Simulation summary

| formula | system | theory | remark | result |
|---|---|---|---|---|
| SiO<sub>2</sub>(101) (α-cristobalite, 4.9 single SiOH/nm²) | reaction O-H* + Ru(EtCp)2 → O-Ru(EtCp)* + EtCpH (Ru(EtCp)2 = bis(ethylcyclopentadienyl)ruthenium) at a full inhibitor layer of (dimethylamino)trimethylsilane (bound by SiMe3(NMe2) + H* → SiC3H9* + C2H7N; 2.5 per nm²), 1.63 nm² supercell | r2SCAN+rVV10 | - | d<sub>TS</sub>(H–C), reacting atoms 1.15 angstrom; d<sub>TS</sub>(Ru–O), reacting atoms 2.68 angstrom; d<sub>TS</sub>(O–H), reacting atoms 1.68 angstrom; shortest of the 5 reacting Ru–C distances at the transition state 2.17 angstrom; longest of the 5 reacting Ru–C distances at the transition state 2.41 angstrom |
| amorphous Si<sub>3</sub>N<sub>4</sub> with 4.3×10¹⁴ cm⁻² NH<sub>2</sub> and 4.3×10¹⁴ cm⁻² NH | reaction N-H* + Ru(C6H6)(chd) → N-Ru(C6H6)(chd·H)* (Ru(C6H6)(chd) = (benzene)(1,3-cyclohexadiene)ruthenium) at a full inhibitor layer of acetic acid (bound by AcOH + NH2* → C2H3O2* + NH3; 4.3 per nm²), 1.16 nm² supercell | r2SCAN+rVV10 | a spectator ligand has slipped on or left its metal; one patch of a glass that a learned potential made; the slab has a lower form | d<sub>TS</sub>(H–C), reacting atoms 2.78 angstrom; d<sub>TS</sub>(Ru–N), reacting atoms 2.08 angstrom; d<sub>TS</sub>(N–H), reacting atoms 1.52 angstrom; d<sub>TS</sub>(Ru–C), reacting atoms 2.18 angstrom |